Computed values

rev-vdW-DF2 predicts that carbon diffusion in the Mo lattice (remark: the same calculation in r2SCAN missed its lab check) has a diffusion barrier of interstitial C of 1.26 eV.

r²SCAN gives C diffusion along the symmetric tilt grain boundary of hcp Ru with boundary plane (11-23) and tilt axis [1-100] (remark: this method missed its lab check) an interstitial C Em ∥ [1-100] of 0.41 eV and an interstitial C Em ∥ [11-2-2] of 1.01 eV.